At the TPSS level, CsVBr6 in No. 216 (with the lattice vectors of CsVCl6) shows a theoretical band gap of 0.31 eV.

At the HSE06+D3 level, α-CO (-3.6% strain applied along the [001] axis) (remark: doubtful: the cells may differ in a second way, such as a distortion that only some of them made, so their differences needn't come from the stated change) shows a theoretical band gap of 7.92 eV.